Simulation summary

Calculations on NiTi<sub>4</sub>V<sub>7</sub>O<sub>28</sub> [R3] with r2SCAN meta-GGA yield a bulk modulus of 64 GPa.
With revTPSS, we obtain for Zr<sub>3</sub>Cu<sub>4</sub>Ge<sub>6</sub> [I4/mmm] a formation enthalpy of -0.55 eV per atom.
With r2SCAN meta-GGA, we obtain for Mg2IrGa [P63/mmc] a ρ of 7.42 g/cm³, an energy above the lowest-energy combination of other phases of -39 meV per atom, a cohesion energy of 3.85 eV per atom and an electronic DOS g(E<sub>F</sub>) of 0.52 per eV per atom.
With r2SCAN meta-GGA, we obtain for Ti<sub>4</sub>NiAg [P4/mmm] (remark: the magnetic order is undecided) a highest magnetic moment on any atom of 0.28 μ_B, a μ<sub>0M</sub> of 0.00 T, an abs(P(E<sub>F</sub>)) of 0.00 % and an energy change from FM to the most stable non-FM ordering of -1 meV per magnetic atom.